nickel silicide NiSi (#62), off-center substitutional O on the Ni site, isostructural with MnP, 96 atomic sites per supercell by r2SCAN => second principal value P$_{2}$ of the elastic dipole tensor 2.2 eV, maximum principal value of the elastic dipole P$_{ij}$ 7.2 eV
tantalum silicide Ta$_{2}$Si (#140), atomic site-swapping disorder, LRO parameter 0.74, ordered = 1, random = 0 by r2SCAN on PBEsol geometries => approx. Ta share of PDOS(E$_{F}$) 98 %, approx. Si share of PDOS(E$_{F}$) 2 %
ZnInGaO4 (R3m), interstitial Ti by r2SCAN with HSE06 band edges + a polaron self-interaction correction (remark: a lower state may be missing; an unsure finite-size correction; the guest may have taken a host atom's site; such peaks were too low in GaN) => emission peak energy for radiative hole capture in charge state +3 1.02 eV
Si–N bond cleavage in the silicon nitride cluster model Si(NH$_{2}$)$_{2}$(OH)-NHSiH$_{3}$ by two HF molecules in aqueous solution, with 3 extra water molecules treated explicitly, 1 mol L⁻¹ preassembled etchant, via an associative pathway by ωB97M-V/C-PCM//B3LYP-D4 (remark: this method missed its lab check; in ωB97M-V/SMD it lies below a neighboring minimum, so is no barrier from that side) => free energy of the H-transfer transition state TS4 relative to the isolated reactants at 25 °C -61.9 kJ mol⁻¹
zinc-blende GeSi (F-43m), Mn on Ge's site by r2SCAN with HSE06 band edges (remark: unreliable, as a larger cell changes the relaxation energy greatly; this method missed its lab check on levels) => mean phonon energy ħω for hole capture at q = -1 31 meV
short-circuited capacitor of (001)-oriented monoclinic ZrO$_{2}$ (space group P21/c) with (110)-oriented molybdenum electrodes, 8 cation planes thick, clamped to the polar phase's lattice, twofold axis a along the polar phase's long axis, bcc Mo strained to fit the film, abrupt single-domain model by r2SCAN+rVV10 (remark: the same calculation in HSE06 missed its lab check) => two-interface average electron barrier Φ$_{e}$ 0.94 eV, Φ$_{Bp}$ (mean of top and bottom interfaces) 3.25 eV
gas-phase dissociative ionization e⁻ + SiMeBr2 → SiBr2 + CH3⁺ + 2 e⁻ by PBE0-D3(BJ)//ωB97X-D3(BJ) (remark: not checked against measurements) => thermochemical threshold at 0 K 12.17 eV
β-Si3N4(0001) with 6.0 NH2 and 6.0 NH per nm², band of the symmetric C-H stretch of CH3 bonded to N (mixed with the C-H stretch of CH3 bonded to N; 2 modes per cell) at the reacting site after the step N-H* + HfCp(NMe2)3 → N-Hf(C5H5)(NMe2)2* + HNMe2, 1.5 nm² cell by PBEsol (remark: such values missed their lab check in r2SCAN+rVV10; the product may have lower forms) => intensity-weighted centroid of the harmonic frequencies 2846 cm^-1
Ru(0001), with a quarter layer of O in hcp hollows (2×2), surface Ru atom (bonded to O and 9 Ru, and to C of the adsorbate; 1.1 Å below the adsorbate-free surface's top heavy atom) beside the adsorbed product of the step RuCp2 → C10H9Ru* + H* (RuCp2 dissociates at a C-H bond of a ring), coverage 0.99 per nm² by RPBE ΔSCF on r2SCAN+rVV10 geometries (remark: its lab check passed, but had no case like this; the product may have lower forms) => Ru 3d5/2 binding energy (referenced to the Fermi level, calibrated to one measured line) 280.15 eV, Ru 3d5/2 binding energy shift relative to the substrate peak 0.16 eV
GaAs (F-43m) with Se replacing 1.56% of the As atoms (3.4×10²⁰ cm⁻³), non-SOC calculation, ordered array of neutral impurities, host at its undoped r2SCAN lattice constants by r2SCAN (remark: the same calculation in HSE06 missed its lab check) => calculated ΔE$_{g}$ (undoped host, same electron density, jellium background) -0.002 eV
unsupported (101) nanosheet comprising 3 cationic layers of t-Hf$_{0.5}$Zr$_{0.5}$O$_{2}$ (P42/nmc), hkl for a 3.6 × 3.6 × 5.2 Å cell, Hf/Zr planes alternating, 4 × (O → 2 F) per face per 45 Å² by one-shot HSE06 on r2SCAN+rVV10 orbitals and geometries (remark: not checked against measurements) => energy of the parent bulk crystal relative to the bulk monoclinic (P21/c) phase 125.9 meV per cation
organosilicate glass (SiCOH) with one methyl group to each Si (modelled as Si22C22O33H66), one CH4 molecule, at one cell's bottleneck, centred 1.79 Å from the nearest atom of the undisturbed glass, closest contact H to O 2.25 Å by r2SCAN+rVV10 (remark: the glass is a bond-switching model; one of the path's saddles is unconfirmed, so the barrier may be too low; a lower path may be missing) => hop distance over the barrier 2.5 Å, max. net displacement of a matrix atom in the diffusion jump 2.2 Å, E$_{m}$ of that single hop from its higher-energy site (coarser settings) 0.02 eV, energy barrier for that single jump from its lower-energy side at coarser settings 0.17 eV
an antiparallel bilayer of PtS2 in AbC AcB stacking, at +4% biaxial strain, sites lettered from the bottom, anions in capitals by rev-vdW-DF2 (remark: not checked against measurements; sensitive to the choice of valence shells) => d$_{int}$ (distance between the layers' facing atomic planes) 2.690 Å
gaseous ZrClBr⁺, doublet, cation of: bromochlorozirconium by ωB97X-D3(BJ) => harmonic vibrational wavenumber (mode 1 of 3, in increasing order) 80 cm^-1, harmonic vibrational wavenumber (mode 2 of 3, in increasing order) 346 cm^-1, harmonic vibrational wavenumber (mode 3 of 3, in increasing order) 472 cm^-1
Ir(111) with a quarter monolayer of O adsorbed at fcc hollows in a (2×2) pattern, surface Ir atom (bonded to 9 Ir, and to P of the adsorbate; 1.2 Å below the adsorbate-free surface's top heavy atom) beside reacted PH3 (split into HP (on Ir and O), OH (with O from the slab, with no bond to the surface) and H (on Ir)), at a coverage of 0.98/nm² by r2SCAN on r2SCAN+rVV10 geometries (remark: other products may be lower) => atoms-in-molecules (AIM) charge on Ir in the ground state -0.15 e, Bader charge of Ir with the core hole (hole charge included) -0.30 e
reaction Co(cyclo[CCHCHCHCH])* → Co* + cyclo[CCHCHCHCH]* on Co/Si-terminated CoSi(100) by RPBE//rev-vdW-DF2 (remark: no saddle was found on the path) => proposed-path barrier height above the adsorbed initial state 1.76 eV
bulk solid phase of ZrF$_{4}$ (C2/c), etch reaction ZrF4(s) + 2 Hdmae(g) → ZrF2(dmae)2(g) + 2 HF(g) (dmae = 2-dimethylaminoethoxide) by rev-vdW-DF2//r2SCAN+rVV10 (remark: only r2SCAN+rVV10 has a lab check's verdict) => energy of the overall reaction per atom removed 1.75 eV
Ruddlesden-Popper-type Sr$_{3}$Hf$_{2}$O$_{7}$, (001) film at +2% biaxial strain, space group Cmc21, the ideal Ruddlesden-Popper cell's axes a ≤ b, single domain at 0 K and fixed strain by LDA (remark: not checked against measurements) => effective dielectric constant perpendicular to the film plane over a ±1 MV/cm field range 15.9, P(1 MV/cm) − P(0) along the film normal 1.32 μC/cm2, out-of-plane energy storage density at 1 MV/cm 0.66 J/cm³
the gas-phase reaction RhCp(C2H4)2 → RhCp(C2H4) + C2H4 by ωB97M(2)//PBE0-D3(BJ) (remark: not checked against measurements) => bond dissociation enthalpy (BDE) at 298 K 181.3 kJ mol⁻¹
the gas-phase dissociative ionization e⁻ + Ti(NH2)2 → Ti(NH2)⁺ + NH2 + 2 e⁻ by r2SCAN-D4//ωB97X-D3(BJ) (remark: not checked against measurements) => thermochemical threshold at 0 K 10.36 eV
[MoF$_{3}$(OH)$_{3}$]2− in water, triplet state, octahedral geometry by B3LYP-D4/C-PCM with no outer waters (remark: a species may have a lower form) => minimum Mo–F bond length 2.013 Å, maximum Mo–F bond length 2.060 Å, shortest bond distance r(Mo–OH) 1.965 Å, length of the longest molybdenum–hydroxide bond 2.059 Å
aqueous [Bi(NH$_{3}$)$_{3}$(H$_{2}$O)$_{3}$]³⁺ ion, roughly octahedral, singlet by ωB97M-V/SMD//B3LYP-D4 with 12 explicit outer waters => total intrinsic atomic orbital (IAO) charge on the outer waters 0.52 e
magnesium oxide MgO, Os-on-Mg substitution (Os$_{Mg}$), ground-state structure at each charge state q by r2SCAN (remark: the supercell may bias an open shell's anisotropy; not checked against measurements) => lowest principal value of the elastic dipole tensor for q = +1, E$_{F}$ = E$_{VBM}$ (positive = expansive) 2.3 eV, intermediate principal value of the elastic dipole tensor (positive = expansive) for charge state +1, Fermi level at the VBM 2.3 eV, largest elastic dipole eigenvalue at charge +1, Fermi energy at the valence-band maximum (positive if the lattice expands) 3.9 eV
Al* + TiF$_{4}$* → AlF* + TiF$_{3}$* on Al-terminated Al$_{3}$Ti(110) by r2SCAN+rVV10//rev-vdW-DF2 (remark: the same calculation in rev-vdW-DF2 missed its lab check; may include the slab's own magnetism; the saddle is only one stage's, and another may be higher; DFT didn't follow the whole path) => activation energy E$_{a}$ (reference: reactants adsorbed separately) 0.82 eV
dehydrated a-SiO$_{2}$ surface carrying free OH groups (1.4 per nm²) alongside strained, exposed Si atoms, N atom (bonded to 2 H and C, and to Si of the surface) of intact adsorbed BuNH2, at a coverage of 0.69/nm² by r2SCAN ΔSCF on r2SCAN+rVV10 geometries (remark: not checked against measurements; one small patch, and a learned potential made the glass; the surface is metastable, as it has a lower form) => core-level N 1s binding-energy shift (relative to N bonded to 2 H and C in gaseous BuNH2) 2.72 eV, initial-state part of the N 1s shift (relative to N bonded to 2 H and C in gaseous BuNH2) 3.79 eV, final-state (screening) part of the N 1s shift (relative to N bonded to 2 H and C in gaseous BuNH2) -1.07 eV
β-Ga$_{2}$O$_{3}$ (#12), N-on-O substitution (N$_{O}$), neutral paramagnetic center (1 unpaired electron) on the threefold O site shared by two Ga-centered tetrahedra by r2SCAN => N self-force constant along the softest principal axis 6.0 eV/Å², on-site IFC of N (intermediate axis) 24.4 eV/Å², on-site force constant of N along the stiffest direction 25.4 eV/Å²
dissociation of gaseous Hf(SH)$_{4}$ into Hf(SH)$_{3}$ and SH by B2GP-PLYP-D3(BJ)//ωB97X-D3(BJ) (remark: not checked against measurements) => bond dissociation energy at 0 K 4.22 eV
monoclinic ZrO2 (P21/c), F on O's site, charge 0, spin 1/2, on the O site with 3 Zr at a mean 2.09 Å, about C1 symmetry, nucleus: Zr with 7 O at 2.06 to 2.25 Å, 3.41 Å from the atom with the most spin by r2SCAN on HSE06 geometries (remark: hardly checked against measurements for such a metal; the orbital term is left out, and may be large; the isotropic part lacks core polarization; in a test radical the isotropic part was over 25% off the all-electron value) => ⁹¹Zr anisotropic hyperfine coupling constant b (A∥ = a + 2b) 1.23 MHz
N on O's site in amorphous Ga-Zn oxide (Ga:Zn = 1:5), at an O site originally bonded to Zn at 1.90 Å, Zn at 1.95 Å, Zn at 1.99 Å, Zn at 2.06 Å, Fermi level at the conduction band minimum, against ½N2 and ½O2 by DD-PBE0 (remark: a learned potential made the glass; not checked against measurements, and a related check on crystals missed; a single hole may be bound too weakly; one site in one model) => defect formation energy, q = 0 4.61 eV
wurtzite-phase Al$_{0.67}$Sc$_{0.33}$N in which arsenic occupies 2.08% of the anion positions, zero external stress, random alloy modelled by one Al$_{32}$Sc$_{16}$N$_{47}$As SQS, no domain walls by HSE06 (remark: not checked against measurements) => piezoelectric tensor element e33 2.40 C m⁻², piezoelectric tensor element e31 -0.68 C m⁻², piezoelectric tensor element e15 -0.24 C m⁻², clamped-film piezoelectric coefficient e$_{31}$,f -2.09 C m⁻²
Si(001) 2x1 (rest of the surface covered with Cl), reaction SnH4(g) → SnH3* + H* (dissociative adsorption) at the two atoms of one dimer (bare Si and bare Si), lateral cell size 2.36 nm² by transition-state theory on HSE06-D3(BJ)//r2SCAN+rVV10 with a ωB97M-V cluster correction (remark: r2SCAN+rVV10 missed its lab check on barriers) => log10(k/s⁻¹) from the adsorbed state at 400 °C 11.9, log10(k/s⁻¹) from the adsorbed state at 600 °C 12.0, log10(k/s⁻¹) from the adsorbed state at 800 °C 12.0, log10(k/s⁻¹) from the adsorbed state at 1000 °C 12.1
aqueous cleavage of the Si-Si bond of Si(OSiH3)2(SiH3)-SiH3 (a cluster model of silicon under its native oxide) by HF, extra explicit waters: 3, etchant: 1 M, mechanism: associative, path: alternative to the lowest found by LC-ωPBE-D3(BJ)/SMD//B3LYP-D4 (remark: this method missed its lab check) => maximum Gibbs energy rise from the reactants or any minimum to a later transition state at 25 °C 101.2 kJ mol⁻¹